Simulation summary

[r2SCAN+rVV10] α-cristobalite SiO2(101) surface with 4.9 single silanol groups per nm², band of the bend of OH bonded to La and Si (the 2nd highest in wavenumber of 3 such; one mode per cell) at the reacting site before the step La-O-H* + Hf(NMe2)4 → La-O-Hf(NMe2)3* + HNMe2 (earlier: LaCp3 binds at O-H and loses Cp as CpH, then H2O replaces the grafted group's Cp with OH, releasing CpH (twice)), 1.6 nm² cell (remark: other bonds also changed, which the equation doesn't show): fraction of the band's vibrational character from the assigned motion = 58 %
[r2SCAN+rVV10] β-phase Si3N4 (0001) surface with areal densities of 6.0 NH2/nm² and 6.0 NH/nm², band of the wag of NH2 bonded to Hf and Si (mixed with the twist of NH2 bonded to Hf and Si; the higher in wavenumber of 2 such; one mode per cell) at the reacting site before the step N-H* + N-Hf(NH2)3* → (N)2Hf(NH2)2* + NH3 (earlier: HfCl4 binds at N-H and loses Cl as HCl, then NH3 replaces the grafted group's Cl with NH2, releasing HCl (three times)), 1.5 nm² cell: fraction of the band's vibrational character from the assigned motion = 50 %